Formula; Space group; Case; Functional; Result
Ca2 F2 S1; P-3m1; -; r2SCAN; "crystallographic density D_x 2.89 g/cc; decomposition energy ΔE_d (compound minus competing phases) 35 meV/atom; E_coh 5.27 eV atom⁻¹"
Au1 O4 V1; C2/c; (11-2) surface; r2SCAN; surface energy 0.50 J m⁻²
gallium vanadate; C222₁; -; r2SCAN; mean atomic volume 18.2 A^3/atom
Sr7Ru12O36(O2)2; C2/m; -; r2SCAN; formation energy -1.61 eV atom⁻¹
Os2 Sn1 Ti1; Fm-3m; -; HSE06; calculated energy band gap 0.69 eV
Os1 Sb1 Se1; P2₁/c; -; r²SCAN+rVV10; formation energy -0.25 eV atom⁻¹
La4O4SeS2; Amm2; -; r²SCAN+rVV10, averaged at 300 K; avg. m_h* 1.28 m_e
OsIr2; Cmcm; (001) surface; r2SCAN; surface energy 2.61 J m⁻²
niobium dioxide chloride; P4/n; -; r2SCAN; "crystallographic density D_x 3.24 g/cc; decomposition energy ΔE_d (compound minus competing phases) 20 meV/atom; E_coh 5.83 eV atom⁻¹"
O40 Sr16 U1 W7; P1; -; r²SCANh; mean atomic volume 14.0 A^3/atom
Cr1 Si6 Ti2; C222; -; r2SCAN; formation energy -0.39 eV atom⁻¹
Ba5O4Te; Cmcm; -; r2SCAN; mean atomic volume 26.6 A^3/atom
Be1 Cu1 Hg1 In1 Te4; I-4; -; HSE06; "calculated minimum direct band gap 1.16 eV; crystallographic density D_x 6.38 g/cc"
Al1 Ir1 Zr1; P-62m; -; HSE06; mean atomic volume 17.2 A^3/atom
kesterite Ag₂CdSnS₄; -; -; evGW0 from r²SCAN; smallest direct gap from eigenvalue self-consistent GW0 1.64 eV
Al1 Ca2 Hf1 Rh4; I4/mmm; -; r2SCAN; "crystallographic density D_x 8.37 g/cc; decomposition energy ΔE_d (compound minus competing phases) 47 meV/atom; E_coh 5.22 eV atom⁻¹; DOS at the Fermi level 0.34 per eV per atom"